Simulation summary

| Crystal | Space group | Theory | Formation energy [eV/atom] |
|---|---|---|---|
| K3Ca2RhO6 | C2/m | DFT-r2SCAN | -1.93 |